DFT results

According to AM05, tetragonal PbZrSr2O6 [P4/mmm] has an electron effective mass m* of 0.19 mₑ.
At the MACE-MPA-0 (machine-learned potential) level, cubic zirconia [Fm-3m] shows an incompressibility of 231 GPa. When ZrO2 (cubic, Fm-3m) is measured, the bulk modulus is 239 GPa (film, nanostructure, nanocrystalline, 5-10 nm grains, stabilizer-free, derived from indentation, nanoindentation).
According to DFT (PBE), Mn3Ni3BiP2 [P-6] has a mean atomic volume of 14 Å³ per atom.
At the DFT (r2SCAN) level, cubic perovskite MgAgF3 shows a Hill-averaged Poisson ratio of 0.294, a longitudinal wave velocity of the polycrystalline aggregate of 5.438 km s⁻¹, an aggregate shear-wave velocity V_S of 2.936 km s⁻¹ and a Debye temperature from elastic constants of 427.6 K.
According to DFT (r2SCAN), hexagonal delafossite CuScO2 has a wavenumber of the lowest-lying optical phonon at the Brillouin zone centre (negative if imaginary) of 54.55 cm⁻¹.
At the HSE06+D4 level, orthorhombic zinc metasilicate [Ibam] (initialized in the C2/c phase) shows a calculated smallest valence-to-conduction band gap at the same k-point of 5.422 eV.
At the DFT (PBE) level, rhombohedral MoV2NbSe6 [R3] (remark: doubtful) shows a net magnetic moment μ of 0.2 μB/atom.
At the MACE-MPA-0 (machine-learned potential) level, rhombohedral ZnMgGe2O6 [R3] shows an incompressibility of 159 GPa.